Simulation summary

In in place of one Rh atom in the top plane of the stepped Rh(211) surface by rev-vdW-DF2 → height of In relative to the top atomic plane of the clean surface 0.35 Å, deviation of the indium atom from the regular lattice position 0.37 Å, d_min(In–Rh) 2.78 Å, Bader effective charge of In 0.50 e, maximum displacement of the host atoms 0.07 Å
the aqueous equilibrium [Au(H2O)2]⁺ + C3H2O4²⁻ ⇌ [Au(C3H3O4)(OH)]⁻ + H2O, ligand, in any protonation state: malonate by ωB97M-V/C-PCM//B3LYP-D4 with no outer waters (remark: the same calculation in ωB97M-V/SMD missed its lab check) → log K for binding at 25 °C 22.1
30° (1̄ 5̄ 7)/(1 7̄ 5) asymmetric grain boundary in C54-TiSi₂, with a the shortest axis and c the longest by r2SCAN → excess volume per unit interface area 0.20 Å, shortest silicon-silicon distance 2.24 Å, closest Si-Ti approach 2.43 Å, shortest titanium-titanium distance 3.06 Å
otherwise H-covered Ge(001)-2×1, with its top layer of Si, band of the rock of SiH2 bonded to two Ge (one mode per cell) at the reacting site before the step Cl* + H* → HCl(g) (with both atoms from the first of two neighbouring top atoms that aren't dimerised (SiH-Cl and SiH-H); each site atom also has an outer H), cell area 2.6 nm² by rev-vdW-DF2 (remark: not checked against measurements) → surface-normal component of the infrared intensity per cell 0.0 km/mol
2H-WSe2 in P63/mmc, C on Se's site, with the pure elements as reservoirs by r2SCAN+rVV10 with HSE06 band edges (remark: not checked against measurements) → formation energy with the Fermi level at midgap 3.16 eV, stable charge state q at midgap E_F 0.00 e
amorphous Si₃N₄ with surface densities of 4.3 NH₂ and 4.3 NH per nm², reaction Ru(C6H6)(chd) → Ru(C6H6)* + chd (Ru(C6H6)(chd) = (benzene)(1,3-cyclohexadiene)ruthenium) at a full inhibitor layer of acetic acid (bound by AcOH + NH2* → C2H3O2* + NH3; 4.3 per nm²), less one molecule per cell,, 1.16 nm² supercell by optB88-vdW//r2SCAN+rVV10 (remark: not checked against measurements; from a constrained structure, not a true saddle; its edge-sharing tetrahedra may be unusually reactive; one patch of a glass that a learned potential made; the constraint may raise the top; the slab has a lower form) → apparent barrier (transition state vs. separated reactants) 2.30 eV, reaction barrier from the adsorbed state 3.34 eV, ΔE_TS, inhibited minus uninhibited surface, each at its best site 0.85 eV
osbornite (titanium nitride), Pt substitutional on Ti by PBEsol (remark: not checked against measurements) → hydrostatic strain-induced shift in formation energy at ΔV/V = -1.5% 180 meV, hydrostatic strain-induced shift in formation energy at ΔV/V = +1.5% -177 meV, strain-induced change in formation energy for the most favourable defect orientation, (001) biaxial strain of -2% 230 meV, strain-induced change in formation energy for the most favourable defect orientation, (001) biaxial strain of +2% -469 meV, change in defect formation energy at -1% strain under uniaxial stress along [100], most favorable orientation 50 meV, change in defect formation energy at +1% strain under uniaxial stress along [100], most favorable orientation -128 meV
the gas-phase dissociative electron attachment e⁻ + SF5Cl → SF5⁻ + Cl by B2GP-PLYP-D3(BJ)//ωB97X-D3(BJ) (remark: not checked against measurements) → E_th (thermochemical, 0 K) -1.70 eV
a-SiO₂ (4.1 OH/nm²), band of the bend of OH bonded to Hf and Si (mixed with the torsion of OH bonded to Si; the lower in wavenumber of 2 such; one mode per cell) at the reacting site before the step O-H* + (O)2HfCl2* → (O)3HfCl* + HCl (earlier: HfCl4 binds at O-H and loses Cl as HCl, then the grafted group loses Cl as HCl to another O-H), cell area 1.5 nm² by PBEsol (remark: not checked against measurements; one small patch, and a learned potential made the glass; less sure, as it couples to atoms that were held) → surface-normal component of the infrared intensity per cell 13 km/mol
wurtzite ZnO in P63mc, Y on Zn's site, in its lowest form at each charge by HSE06 (remark: not checked against measurements) → formation enthalpy change ΔH_f of the defect (q = +1, E_F = E_VBM) at -1.5% hydrostatic volumetric strain 153 meV, formation enthalpy change ΔH_f of the defect (q = +1, E_F = E_VBM) at +1.5% hydrostatic volumetric strain -148 meV, ΔE_form (-2% biaxial strain, (001) plane, q = +1, E_F at VBM) 304 meV, ΔE_form (+2% biaxial strain, (001) plane, q = +1, E_F at VBM) -353 meV, change in defect formation energy at -1% strain under uniaxial stress along [100], charge state +1, Fermi level at the VBM 62 meV, change in defect formation energy at +1% strain under uniaxial stress along [100], charge state +1, Fermi level at the VBM -32 meV
the gas-phase dissociative electron attachment e⁻ + GaMe2(SiMe3) → GaMe(SiMe3)⁻ + CH3 by PBE0-D3(BJ)//ωB97X-D3(BJ) (remark: not checked against measurements) → E_th (thermochemical, 0 K) 2.02 eV
SiBr₂ adsorbate on the Si termination of hexagonal MoSi₂(101̄1) by rev-vdW-DF2 (remark: some starts fell apart, so it may be short-lived) → shortest adsorbate-surface Si-Si bond length 2.42 Å, shortest Si–Mo bond length between adsorbate and surface 2.50 Å, largest Br-Si bond length inside the adsorbate 2.29 Å
OH/CoSi₂(111) adlayer system with Si termination, surface cell area 1.12 nm² by r2SCAN+rVV10//rev-vdW-DF2 (remark: not checked against measurements; the surface itself rearranges; lies above a mixture of thinner and denser layers in rev-vdW-DF2) → average formation energy per adsorbed species at 11.7 per square nanometre, relative to H₂O and H₂ in the gas phase -1.15 eV
reaction of the HF₂⁻ anion with Si(OH)F₂–OSi(OH)₃ (model compound for SiO₂) that cleaves the Si–O linkage in water, 3 extra explicit H2O, [etchant] = 1 M, associative pathway by ωB97M-V/SMD//B3LYP-D4 (remark: this method missed its lab check) → ΔE_elec of the reactant complex vs. separated reactants -78.4 kJ mol⁻¹, electronic energy of the first transition state (Si–F bond formation with hydrogen transfer) with respect to the isolated reactants -61.5 kJ mol⁻¹, electronic energy of adduct IM1 with respect to the separated reactants -99.0 kJ mol⁻¹, electronic energy of the second transition state relative to the separated reactants (Si-F forms and H transfer) -55.2 kJ/mol, electronic energy ΔE of intermediate 2 (adduct) referenced to the free reactants -85.2 kJ mol⁻¹, ΔE(TS3, H transfer) relative to isolated reactants -85.4 kJ mol⁻¹
reaction 2 Co(acac)2(g) + 1/2 Si2Cl6(g) + 31/2 H2(g) → Co2Si(s) + 10 C2H4(g) + 3 HCl(g) + 8 H2O(g), acac: acetylacetonate by r2SCAN+rVV10//rev-vdW-DF2 (remark: this method missed its lab check, putting depositions too far uphill) → electronic energy of reaction 2.64 eV, Δ_rG at 200 °C, p_i = 1 bar for every gas 0.13 eV, Δ_rG at 300 °C, p_i = 1 bar for every gas -0.74 eV, Δ_rG at 400 °C, p_i = 1 bar for every gas -1.55 eV
a-InGaZnO₄ (cooling rate 270 K/ps), O atom (bonded to 1 In, 1 Ga and 1 Zn; 3.69 Å from the defect) at interstitial H (charge -1; as a hydroxyl; nearest metals Ga at 2.5 Å, Ga at 2.6 Å, Zn at 2.6 Å, In at 2.7 Å and Ga at 2.8 Å) by r2SCAN (remark: such values missed their lab check; a learned potential made the glass; it may ionize in a larger cell; metals trap two of the electrons, and in HSE06 such forms are almost never as stable as charge +1; includes a lasting rearrangement of the glass) → C_Q(¹⁷O) -4.25 MHz, η_Q 0.86
gaseous tris(methylcyclopentadienyl)scandium (Sc(MeCp)3), Sc atom (bonded to 15 C), isolated molecule by PBEsol ΔSCF on r2SCAN+rVV10 geometries (remark: its lab check passed, but lacked some of these elements; less sure for a transition metal in a compound) → core-level Sc 2p3/2 binding-energy shift (relative to Sc bonded to 15 C in gaseous ScCp3) -0.36 eV
monoclinic hafnium oxide, B at an interstitial site, net magnetization 1 μB (q = +2), 0 μB (q = +1), metastable geometry for q = +2 by HISS + one-dimensional multiphonon theory with HSE06 coupling (remark: one charge is never the lowest (negative U); other routes probably dominate; such values missed their lab check badly, and real capture can be far faster) → electron capture cross section by direct multiphonon emission at 300 K for the defect in charge state +2 2.9e-17 cm²
the gas-phase reaction ScEt3 → ScEt2 + Et by ωB97M-V//PBE0-D3(BJ) (remark: not checked against measurements) → bond dissociation energy at 298 K (as an enthalpy) 286.5 kJ mol⁻¹, Gibbs energy change on reaction at 298 K and 1 bar 232 kJ mol⁻¹, Gibbs energy change on reaction at 500 K and 1 bar 194 kJ mol⁻¹, Gibbs energy change on reaction at 700 K and 1 bar 157 kJ mol⁻¹
one Ga atom on free-standing pristine graphene by r2SCAN+rVV10 (remark: not checked against measurements) → cross-layer diffusion barrier starting at the landing site 9.89 eV
a-InGaO (In:Ga = 1:5), O atom (bonded to 3 Ga; 3.17 Å from the defect) at an O vacancy holding one H (charge -1; as H on metal; the missing O was bonded to 3 Ga; nearest metals Ga at 1.6 Å, In at 1.8 Å, Ga at 2.1 Å, Ga at 3.1 Å and Ga at 3.4 Å) by LAK on r2SCAN geometries (remark: such values missed their lab check; a learned potential made the glass; metals trap two of the electrons, and in HSE06 such forms are almost never as stable as charge +1) → C_Q(¹⁷O) 5.79 MHz
the aqueous cleavage of the Hf-O bond of Hf(OH)3-OAl(OH)2(H2O) (a cluster model of doped or mixed HfO2) by HF, 3 further explicit waters, etchant at 1 mol/L, a path on which the metal first binds the new group by r2SCAN-D4/SMD//B3LYP-D4 (remark: this method missed its lab check; includes the metal's uptake of water; the metal may hold too few waters; forms with a further bridge, which can be much lower, were left out) → ΔG(separated reactants → reactant complex) at 25 °C -83.7 kJ mol⁻¹, activation free energy from the separated reactants to the first transition state (Hf–F bond formation) at 25 °C -45.2 kJ mol⁻¹, G(intermediate) − G(separated reactants) at 25 °C (bond intact, new non-aqua ligand on the metal) -116.1 kJ mol⁻¹, ΔG(isolated reactants → transition state 2) for cleavage of the Hf–O bond at 25 °C -69.3 kJ mol⁻¹, free energy of the product complex with respect to the isolated reactants at 25 °C -115.0 kJ mol⁻¹
indium phosphide in #216, interstitial helium at an intrinsic stacking fault on the (111) plane, defect charge of 0 by r2SCAN (VASP) (remark: not checked against measurements) → defect–fault interaction energy at the energetically preferred fault site, negative if attractive -0.170 eV
amorphous In-Ga-Zn oxide (In:Ga:Zn = 2:2:1), Ga atom (bonded to 4 O at 1.82 to 1.87 Å), defect-free, quenched sample 3 by LAK on r2SCAN geometries (remark: such values missed their lab check; a learned potential made the glass) → ⁷¹Ga quadrupolar coupling constant C_Q -12.4 MHz